Simulation summary

Sb₂Te₃, recoiling Te atom, tetradymite structure, 6-fold coordinated by Sb, 140-atom supercell at 0 K, r2SCAN+rVV10 lattice constants, recoil ~3° from [10-10] and 36° from a bond direction, impact parameter 1.9 Å with the Sb atom 2.6 Å ahead, single trajectory at 10.9 eV recoil energy / r2SCAN molecular dynamics / excess potential energy over the defect-free crystal at t = 7.97 fs: 0.22 eV / excess potential energy over the defect-free crystal at t = 10.77 fs: 0.40 eV / excess potential energy over the defect-free crystal at t = 16.45 fs: 0.97 eV / excess potential energy over the defect-free crystal at t = 25.37 fs: 2.38 eV / excess potential energy over the defect-free crystal at t = 35.23 fs: 4.13 eV / excess potential energy over the defect-free crystal at t = 55.64 fs: 4.92 eV